Simulation summary

r²SCAN run on Sc4Ni2ZnGa in R-3m, Li substituting for Ni, 1 in 8 finished: N(E) within ~0.4 eV of EF = 0.624 states/eV per atom
GGA-PBEsol run on cubic NpAs (neptunium arsenide) in Fm-3m, (001) slab, slab thickness = 5.7 Å finished: surface formation energy = 1.00 J m-2
r²SCAN run on tetragonal intermetallic Au5AgZn4 in P4/mmm, (110) slab, slab thickness = 6.4 Å finished: average nearest-neighbor distance = 2.668 angstrom, slab thickness between the outermost nuclei = 5.044 angstrom, min. internuclear distance = 2.601 angstrom
r²SCAN run on tetragonal intermetallic Y2PtAg in P4/mmm, neutral Ag_Y, periodic cell with 32 atoms finished: mean radial displacement of the defect's first coordination shell (positive outward) = -0.010 angstrom, largest host-atom relaxation distance = 0.602 angstrom
r2SCAN+D3(BJ) run on hexagonal VSe2 (vanadium diselenide) in P-6m2, atomically thin sheet, 3L finished: average nearest-neighbor distance = 2.488 angstrom, vertical distance between the top and bottom atoms = 15.85 angstrom, avg. interlayer spacing = 6.345 angstrom
PET-OMat-S (machine-learned potential) run on hexagonal intermetallic ScAgZn4 in P63mc finished: Hill shear modulus = 23.30 GPa, aggregate Young's modulus Y (VRH) = 63.66 GPa, highest Gamma-point phonon wavenumber of the calculated cell = 271.3 cm⁻¹, formation energy referenced to the P63/mmc phases of ScZn2 and AgZn2 = -9.516 meV/atom, VRH Poisson's ratio = 0.366, longitudinal wave velocity of the polycrystalline aggregate = 3.971 km/s
HSE run on BaZrGeO5 in C2/c, Sb substituting for Ge, 1 in 4 finished: calculated largest energy gap near the Fermi level = 2.457 eV, calculated ε(lowest unoccupied) − ε(highest occupied) = 1.347 eV, M_tot per cell = 1 μ_B, maximum site-projected spin moment = 0.202 μ_B
GGA-PBEsol run on monoclinic Pb6S5Te in C2/m finished: calculated largest energy gap near the Fermi level = 0.219 eV, calculated ε(lowest unoccupied) − ε(highest occupied) = 0.219 eV